With DFT (LDA), we obtain for a free-standing 2D crystal of PtS$_{2}$ an E$_{vac}$ − E$_{CBM}$ of 4.76 eV.
With DFT-PBEsol, we obtain for a free-standing 2D crystal of BiNbS$_{2}$Se$_{2}$ (+1.5% biaxial strain in its plane) (remark: doubtful) an E$_{vac}$ − E$_{CBM}$ of 5.20 eV.
Calculations on a free-standing 2D crystal of Bi$_{2}$STe$_{2}$ with DFT-PBE (remark: doubtful) yield an E$_{vac}$ − E$_{CBM}$ of 5.04 eV.
With DFT-PBEsol, we obtain for a sheet of MoS2 (-0.8% uniaxial strain in its plane, at right angles to a shortest lattice vector) an E$_{vac}$ − E$_{CBM}$ of 4.07 eV.
With PBE+D4, we obtain for a free-standing 2D crystal of Bi$_{2}$InSbTe$_{6}$ (remark: doubtful) an E$_{vac}$ − E$_{CBM}$ of 4.58 eV.
With DFT-PBEsol, we obtain for a free-standing 2D crystal of ZrTe$_{2}$ an E$_{vac}$ − E$_{CBM}$ of 5.23 eV.
Calculations on a free-standing 2D crystal of AgBr with hybrid DFT (HSE06) yield an E$_{vac}$ − E$_{CBM}$ of 4.20 eV.
Calculations on a free-standing 2D crystal of GaSe with DFT-PBEsol yield an E$_{vac}$ − E$_{CBM}$ of 3.78 eV.
Calculations on a free-standing 2D crystal of Pt$_{3}$S$_{3}$Te$_{2}$Se (+2% biaxial strain in its plane) with DFT-PBE (remark: doubtful) yield an E$_{vac}$ − E$_{CBM}$ of 3.89 eV.
With DFT-PBE, we obtain for a free-standing 2D crystal of AgBP$_{2}$S$_{6}$ (+0.75% biaxial strain in its plane) an E$_{vac}$ − E$_{CBM}$ of 4.55 eV.
Calculations on a 2D sheet of FeAlP2S6 with DFT-PBEsol yield an E$_{vac}$ − E$_{CBM}$ of 4.36 eV.
With DFT-PBEsol, we obtain for a free-standing 2D crystal of PbO (on the lattice of SnO) an E$_{vac}$ − E$_{CBM}$ of 1.83 eV.